Simulation summary

Calculations on Tl₃Tm₂ScTe₆ (space group C2/m) with r²SCAN+rVV10 yield an effective hole mass along the ab-plane normal of 0.14 m0, an a-axis hole effective mass of 0.28 m0 and a m_h* (∥ b) of 0.28 m0.

With r2SCAN, we obtain for Ba₂IrF₈ (space group C2/m) a mean local plus induced spin moment per Ir atom of 1 μ_B.

With r2SCAN, we obtain for antiferrodistortive EuTiO₃ a R at λ = 450 nm of 15 %, a R at λ = 550 nm of 10 %, a R at λ = 633 nm of 8 % and a R at λ = 650 nm of 9 %.

With r2SCAN, we obtain for Zr₄Ti₂Ga₃C₃ (space group C2/c) a density of states at the Fermi level of 0.42 per eV per atom.

With r²SCAN+U, we obtain for CoV₃O₈ (space group Iba2) a hull distance of 0.0 meV/atom and a calculated density of 3.81 g cm⁻³.

Calculations on Ni₂CuZn (space group Cm) with r2SCAN yield a density of states at the Fermi level of 0.62 per eV per atom.

With r2SCAN, we obtain for BaTiCuAs₂ (space group I-4m2) a volume-normalised absorption cross-section of a small spherical particle in water over 400–700 nm of 10 μm²/μm³ and a volume-normalised absorption cross-section of a small spherical particle in water over 700–1350 nm of 4.7 μm²/μm³.

Calculations on Ca(OH)Cl (space group P6₃mc) with r2SCAN yield a B/G of 2.09, a longitudinal wave speed c_L of 5.58 km/s, a shear sound velocity of 3.01 km/s, a mean acoustic wave velocity of 3.36 km/s, a T_D of 399 K and a minimum phonon thermal conductivity of 1.0 W/m·K.

With r2SCAN, we obtain for Rb₃NaCu₂F₉ (space group P-3m1) a net magnetic moment μ of 0.00 Bohr magnetons per atom.

With r2SCAN, we obtain for La₂Ce₂O₇ (space group Fd-3m) a nearest-neighbour bond length d(Ce–O) of 2.24 Å and a nearest-neighbour bond length d(La–O) of 2.42 Å.

With r2SCAN, we obtain for CaY₆S₈ (space group Fm-3m) a shear elastic modulus of 53.0 GPa, a Young's modulus of 131 GPa, a Poisson's ratio σ of 0.24, a calculated density of 4.09 g cm⁻³, a bulk modulus B of 84.3 GPa and an A^U of 0.95.

Calculations on Ti4NbZn3 (space group Pmmm) with r2SCAN yield a d ln M/d ln V of 2.05 and a bulk modulus B of 120 GPa.

With r2SCAN, we obtain for filled skutterudite PrRu₄P₁₂ a formation enthalpy of -0.74 eV per atom.

With r²SCAN+U, we obtain for ZnInMoF6 (space group P312) a V_zz at the Zn nucleus of 1.62 ×10²¹ V/m², an asymmetry parameter η of the Zn EFG tensor of 0.00, a Zn quadrupolar coupling magnitude of 4.78 MHz, a position of the highest-frequency peak in the zinc NQR spectrum of 1.43 MHz, a V_zz at the In nucleus of -2.51 ×10²¹ V/m² and an asymmetry parameter η of the In EFG tensor of 0.00.

Calculations on Ba₂BiSbO₆ (space group Pn-3) with r2SCAN yield a hull distance of 6 meV/atom, a crystal binding energy relative to isolated atoms of 4.83 eV per atom, a calculated density of 7.39 g cm⁻³ and a SOC-corrected formation energy of -2.173 eV per atom.

With r2SCAN, we obtain for U4As3N4 (space group Amm2) a calculated energy gap of 0.00 eV.

Calculations on Rb₂Ag₂HgCl₆ (space group R-3m) with HSE06 yield a calculated energy gap of 2.26 eV.

With r2SCAN, we obtain for Ni3Cu (space group P4/mmm) a cell volume per atom of 10.7 A^3/atom.

Calculations on YPdP (space group Pnma) with r2SCAN yield a solar absorptance at zero transmittance of 56 %, a visible light transmittance of a 10 nm film of 25 %, a hyperbolic bandwidth of 0.00 eV and a mean imaginary part of the interband dielectric function from 800 to 2500 nm of 10.

With r2SCAN, we obtain for MgGa2TeS6 (space group C2/c) a nearest-neighbour bond length d(Ga–S) of 2.25 Å, a nearest-neighbour bond length d(Te–S) of 2.49 Å and a nearest-neighbour bond length d(Mg–S) of 2.51 Å.

With HSE06, we obtain for Ba₄Rh₃O₁₀ (space group P2₁/c) a calculated lowest direct bandgap of 1.01 eV.

With r2SCAN, we obtain for Ba₂Pd₃Au (space group R-3m) a mean imaginary part of the interband dielectric function from 800 to 2500 nm of 20.

Calculations on Y₅Nb₂O₁₂ (space group C2/m) with r2SCAN yield a d ln M/d ln V of 1.88 and a bulk modulus B of 161 GPa.

Calculations on MgTaRu₂ (space group P4/mmm) with r2SCAN yield a formation enthalpy of -0.40 eV per atom.

Calculations on Ca₂NiAl₄Sn₂ (space group I4/mmm) with r2SCAN yield a Ni quadrupolar coupling magnitude of 5.87 MHz, a position of the highest-frequency peak in the nickel NQR spectrum of 2.94 MHz, a V_zz at the Al nucleus of 3.10 ×10²¹ V/m², an asymmetry parameter η of the Al EFG tensor of 0.47, an Al quadrupolar coupling magnitude of 11.0 MHz and a position of the highest-frequency peak in the aluminum NQR spectrum of 3.17 MHz.

Calculations on LaCrO₃ (space group Pnma) with r²SCAN+U yield a n(O 2p) per atom summed over filled states of 4.9 and a band center ε_2p − E_VBM of occupied O states of -3.16 eV.

With r2SCAN, we obtain for Cr2Mn (space group Cmcm) a maximum spin moment within an atomic sphere of 3.63 μ_B.

Calculations on TlBa2NbO6 (space group I4/m) with r2SCAN yield a cell volume per atom of 15.0 A^3/atom.

Calculations on Li₅AsS₄Br₂ (space group Amm2) with r2SCAN yield a m_h* (∥ b) of 0.88 m0, a m*_h,∥c of 3.9 m0 and an a-axis hole effective mass of 5.7 m0.

Calculations on KDy₂Cl₇ (space group P2₁/c) with r²SCAN+rVV10 yield a m_h at 2° to the (100) plane normal of 3.5 m0, a hole effective mass at 2° from the c axis of 5.9 m0 and a m_h* (∥ b) of 25 m0.

Calculations on Ba₃SiO (space group Pm-3m) with r²SCAN+rVV10 yield a barium 5d density of states at the Fermi energy per eV per barium atom of 0.033, a silicon 3p density of states at the Fermi energy per eV per silicon atom of 0.015 and an oxygen 2p density of states at the Fermi energy per eV per oxygen atom of 0.00.

With r2SCAN, we obtain for TaNb₄Zn (space group P4/mmm) a K_0 of 172 GPa.